Gd3Mg2Sb3O14 (R-3m) / r²SCAN / Gd spin moment magnitude (with SOC) 6.84 Bohr magnetons / total spin magnetic moment with spin-orbit coupling 6.97 μB per formula unit